* C<sub>5</sub>H<sub>4</sub>O<sub>2</sub>N<sub>2</sub> (space group P2<sub>1</sub>): r2SCAN+rVV10 11 component of the elastic stiffness tensor in Voigt notation 20.5 GPa, 12 component of the elastic stiffness tensor in Voigt notation 5.4 GPa, 13 component of the elastic stiffness tensor in Voigt notation 11.8 GPa, 22 component of the elastic stiffness tensor in Voigt notation 56.7 GPa, 23 component of the elastic stiffness tensor in Voigt notation 17.3 GPa, 33 component of the elastic stiffness tensor in Voigt notation 24.2 GPa
* C<sub>9</sub>H<sub>11</sub>BrN<sub>2</sub>O<sub>3</sub> (space group P-1): r2SCAN+rVV10 11 component of the elastic stiffness tensor in Voigt notation 30.9 GPa, 12 component of the elastic stiffness tensor in Voigt notation 12.4 GPa, 13 component of the elastic stiffness tensor in Voigt notation 10.5 GPa, 22 component of the elastic stiffness tensor in Voigt notation 19.1 GPa, 23 component of the elastic stiffness tensor in Voigt notation 5.7 GPa, 33 component of the elastic stiffness tensor in Voigt notation 40.9 GPa
* Ni<sub>2</sub>FeY<sub>2</sub> (space group Immm): DFT (r2SCAN) 11 component of the elastic stiffness tensor in Voigt notation 162 GPa, 12 component of the elastic stiffness tensor in Voigt notation 78.8 GPa, 13 component of the elastic stiffness tensor in Voigt notation 68.2 GPa, 22 component of the elastic stiffness tensor in Voigt notation 113 GPa, 23 component of the elastic stiffness tensor in Voigt notation 51.6 GPa, 33 component of the elastic stiffness tensor in Voigt notation 159 GPa
* TaNbSb4 (space group Cm): DFT (r2SCAN) 46 component of the elastic stiffness tensor in Voigt notation 9.7 GPa